1. hydrogen-passivated silicon (111) surface outside the reaction site, reaction GeCl4(g) → GeCl3* + Cl* (dissociative adsorption) at two neighbouring top atoms (bare Si and bare Si), 1.15 nm² supercell: r²SCAN+rVV10 transition-state interatomic distance of the Ge–Si bond made in the reaction 4.15 Å, transition-state interatomic distance of the Cl–Si bond made in the reaction 2.63 Å, d(Ge–Cl) at the TS (bond cleaved) 2.27 Å, lower bound on the imaginary vibrational wavenumber of the transition state 148 cm-1